First-principles data

Within rev-vdW-DF2, RhO(EtCp) adsorbed on Rh(100) (remark: a bond is so stretched that an adsorbate may be little more than its pieces) is found to have an intra-adsorbate Rh–O bond length of 1.85 angstrom.